Calculated properties

formula; system; functional; remark; result
a-HfO2 (6.7 OH/nm²); Cl atom (bonded to Ta) of intact adsorbed TaCl5, adsorbed at an areal density of 0.84/nm²; HSE06 ΔSCF on r²SCAN+rVV10 geometries; "not checked against measurements; one small patch, and a learned potential made the glass; a bond of the surface opens"; core-level Cl 2p3/2 binding-energy shift (relative to Cl bonded to Ta in gaseous TaCl5, a mean over 5 such atoms) -2.21 eV
a single Si adatom on bare RuO2(110); -; transition-state theory on RPBE with rev-vdW-DF2's prefactor; "the same calculation in r2SCAN+rVV10 missed its lab check on barriers; the slab's magnetism may be an artefact"; "rate per path of hopping in the easiest direction (25 °C) 0.31 s⁻¹; rate per path of hopping in the easiest direction (100 °C) 130 s⁻¹; rate per path of hopping in the easiest direction (250 °C) 120000 s⁻¹; rate per path of hopping in the easiest direction (400 °C) 5.4e+06 s⁻¹"